Ru(0001), with a full layer of H in fcc hollows, tricarbonyl(trimethylenemethane)ruthenium adsorbed, 1.01 nm² cell, gas at 10 Pa | transition-state theory on optB88-vdW//r2SCAN+rVV10 (remark: not checked against measurements; another reaction may be faster) | log₁₀ of the equilibrium fractional surface coverage of the undissociated molecule at 250 °C, reactions excluded: -8.2
bare tungsten(110), reaction MoCl5 → MoCl4* + Cl* at a full inhibitor layer of phenol (bound by phenol → C6H5O* + ½ H2; 2.7 per nm²), cell footprint 1.48 nm², gas pressure set to 10 Pa | transition-state theory on r2SCAN+rVV10 (remark: not checked against measurements; a higher saddle may lie on the way; other bonds change too; the inhibitors move aside, over an unknown barrier; the product can fall back, so it assumes a further step that takes 1 s; with estimated vibrations) | log10 of net reaction events per site per second at 250 °C, disregarding competing reactions: 0.4 | log10 of net reaction events per site per second at 400 °C, disregarding competing reactions: 0.5 | log10 of net reaction events per site per second at 550 °C, disregarding competing reactions: -1.3
TiN (100), bare, (1,3-cyclohexadiene)(p-cymene)ruthenium adsorbed on a full inhibitor layer of butanethiol (bound by BuSH → C4H9S* + ½ H2; 5.6 per nm²), less one molecule per cell,, 1.78 nm² supercell | r2SCAN+rVV10 (remark: the reference layer relaxed to a lower form) | minimum molecule–inhibitor H–H distance: 2.18 Å | height of the precursor Ru atom above the topmost heavy atom of the undisturbed layer: 2.8 Å | net Bader charge of the adsorbed molecule: 0.01 e
bare Cu(111), reaction HfCp(NMe2)3 → Hf(C5H5)(NMe2)2* + NMe2* (HfCp(NMe2)3 = (cyclopentadienyl)tris(dimethylamido)hafnium) at a full inhibitor layer of octylphosphonic acid (bound by OctPO3H2 → PC8H18O3* + ½ H2; 5.4 per nm²), less one molecule per cell,, 1.48 nm² cell, gas at 10 Pa | transition-state theory on rev-vdW-DF2//r2SCAN+rVV10 (remark: not checked against measurements; a surface atom is drawn up, over an unknown barrier; from a constrained structure, not a true saddle; the inhibitors move aside, over an unknown barrier; the reference layer relaxed to a lower form; with estimated vibrations) | log10(k/s⁻¹) from the adsorbed state at 250 °C: -37.5
OH-terminated amorphous HfO2 (6.7 OH nm⁻²), reaction O-H* + Hf(MeCp)2Me(OMe) → O-Hf(MeCp)2(OMe)* + CH4 (Hf(MeCp)2Me(OMe) = methoxo(methyl)bis(methylcyclopentadienyl)hafnium) at a full inhibitor layer of ethanol (bound by EtOH + OH* → C2H5O* + H2O; 5.9 per nm²), 1.19 nm² supercell | optB88-vdW//r2SCAN+rVV10 (remark: not checked against measurements; a higher saddle may lie on the way; a surface atom is drawn up, over an unknown barrier; an unconfirmed saddle; one patch of a glass that a learned potential made) | transition-state energy relative to the separated reactants: 2.23 eV | activation barrier from the adsorbed state: 3.37 eV | inhibitor-induced shift in transition-state energy (inhibited minus uninhibited surface, each at its best site): 2.88 eV
α-cristobalite SiO2(101) surface with 4.9 NH2 groups per nm², tetrakis(ethylmethylamido)hafnium adsorbed, 1.63 nm² supercell | ωB97M-V//r2SCAN+rVV10 (remark: not checked against measurements; the slab has a lower form; the surface is metastable, as it has a lower form) | adsorption energy for molecular (undissociated) adsorption, negative if favourable: -1.03 eV
Si0.5Ge0.5(100), with OH on each dimer's Si and H on its Ge, on alternate sides of the row, full inhibitor layer of aniline (bound by aniline → C6H6N* + H*, opening a bond of the surface), 1.22 nm² cell, 3.3 molecules per nm² | r2SCAN+rVV10 (remark: this layer may not form) | diameter of the largest hole left once the weakest-bound molecule is removed: 3.9 Å | projected vdW area of the molecules per unit surface area, overlaps counted once: 0.94 | largest gap diameter: 1.2 Å | average height of each molecule's highest atom above the surface: 3.8 Å
bare Pt(111), reaction [C4H9O3P]H* + HfCl4 → [C4H9O3P]HfCl3* + HCl at a full inhibitor layer of butylphosphonic acid (bound by BuPO3H2 → PC4H10O3* + ½ H2; 4.8 per nm²), 1.67 nm² cell, gas at 10 Pa | transition-state theory on optB88-vdW//r2SCAN+rVV10 (remark: not checked against measurements; from a constrained structure, not a true saddle; with estimated vibrations) | log10 of net reaction events per site per second at 150 °C, disregarding competing reactions: 2.1 | log10 of net reaction events per site per second at 250 °C, disregarding competing reactions: 1.7 | log10 of net reaction events per site per second at 350 °C, disregarding competing reactions: 1.4
clean distorted cubic-phase TaN(100), MoCl5 adsorbed on a full inhibitor layer of butylphosphonic acid (bound by BuPO3H2 → PC4H10O3* + ½ H2; 5.2 per nm²), 1.54 nm² supercell | r2SCAN+rVV10 (remark: its electronic state is in doubt; the adsorbed precursor is ionized, so this holds only at about one per cell; the ideal slab's distortion is peculiar to this cell) | minimum interatomic distance between Cl of the adsorbed molecule and H of the inhibitor layer: 2.57 Å | height of the precursor Mo atom above the topmost heavy atom of the undisturbed layer: 1.3 Å | net Bader charge of the adsorbed molecule: -0.78 e
(2×1) oxygen-covered Mo(110) surface (½ ML in threefold sites), reaction [C6H6N]* + HfCl4 → Cl* + [C6H6N]HfCl3* at a full inhibitor layer of aniline (bound by aniline → C6H6N* + ½ H2; 3.9 per nm²), 1.82 nm² supercell | rev-vdW-DF2//r2SCAN+rVV10 (remark: not checked against measurements; the top may be a constrained point on the way into the layer) | transition-state energy relative to the separated reactants: 0.97 eV
OH-terminated amorphous Al2O3 (7.2 OH nm⁻²), reaction O-H* + SiH2Cl2 → O-SiH2Cl* + HCl, 1.11 nm² supercell | HSE06-D3(BJ)//r2SCAN+rVV10 (remark: r2SCAN+rVV10 missed its lab check on barriers; a lower path may exist; an adduct forms first, over the path's highest saddle; one patch of a glass that a learned potential made; other bonds change too; the saddle covers only part of the step; the slab has a lower form) | transition-state energy (relative to the separated reactants, after an earlier step): -1.04 eV
β-Si3N4(0001) with surface group densities of 6.0 nm⁻² (OH) and 6.0 nm⁻² (NH), reaction N-H* + Ru(C6H6)(chd) → N-Ru(chd)(C6H6·H)* (Ru(C6H6)(chd) = (benzene)(1,3-cyclohexadiene)ruthenium), cell footprint 1.50 nm², gas pressure set to 10 Pa | transition-state theory on r2SCAN+rVV10 (remark: this method missed its lab check on sticking probabilities; a lower path may exist; a structure isn't fully relaxed; other bonds change too; the path runs on past a lower product; the product can fall back, so it assumes a further step that takes 1 s; the saddle may be that of another motion; the slab has a lower form; with estimated vibrations) | log10 of net reaction events per site per second at 150 °C, disregarding competing reactions: -45.0 | log10 of net reaction events per site per second at 250 °C, disregarding competing reactions: -39.3 | log10 of net reaction events per site per second at 350 °C, disregarding competing reactions: -35.4 | log10 of net reaction events per site per second at 450 °C, disregarding competing reactions: -32.6
disordered RuO2 layer on Ru(0001), with 3.8 OH per nm² (a model of ruthenium's native oxide), H2 adsorbed on a full inhibitor layer of acetylacetone (enol) (bound by Hacac + OH* → C5H7O2* + H2O; 2.5 per nm²), 1.57 nm² cell, gas at 10 Pa | transition-state theory on rev-vdW-DF2//r2SCAN+rVV10 (remark: r2SCAN+rVV10 missed its lab check on layers' densities and losses; its electronic state is in doubt; may be too slow, as its settled product isn't used; one patch of a glass that a learned potential made) | log₁₀ of the equilibrium fractional surface coverage of the undissociated molecule at 250 °C, reactions excluded: -7.6